When CsRb2WCl8 [P-1] is calculated with r²SCAN+U+rVV10, the net moment is 0.00 μB/atom.

We ran DFT-r2SCAN on TmMn2 [P63/mmc] and found that its bulk modulus is 58 GPa.